Calculated properties

* As$_2$BaHfO$_8$ (#164): LMBJ directional harmonic mean hole mass ⟨1/m$_h$*⟩⁻¹ 2.586 m_0